{"formula": "hydrogen interstitial close to the amorphous Al2O3/amorphous Si3N4 interface", "case": "2.4 Å into the amorphous Si3N4 from interface 2, bonded to 1 N at charge +1, bonded to 1 Si at charge -1", "xc": "r2SCAN meta-GGA", "remark": "one site in one model; shallow levels aren't counted; its depth differs with its charge", "stable charge state at the a-Si3N4 VBM [e]": 1, "most stable charge state when EF lies at the CBM of a-Si3N4 [e]": -1}
{"formula": "an N vacancy with added O near the interface of SiO2 on Si3N4 (model 2)", "case": "0.0 Å into the amorphous Si3N4 from interface 1", "xc": "HSE06 hybrid DFT", "remark": "one site in one model; shallow levels aren't counted", "stable charge state at the a-Si3N4 VBM [e]": 1, "most stable charge state when EF lies at the CBM of a-Si3N4 [e]": -1}